First-principles data

We ran DFT-r2SCAN on P substituting for As in Ga7AlAs8 [F-43m] (site 16e of an ordered alloy, neighbours 1×Al and 3×Ga, ⟨d⟩ = 2.45 Å) and found that its Bader charge of the P atom (defect charge 0) is -1.23 e.
We ran r²SCAN+rVV10 on P substituting for Sb in Al2SbAs [P-4m2] (ordered phase of the alloy) and found that its Bader charge of the P atom (defect charge 0) is -2.19 e.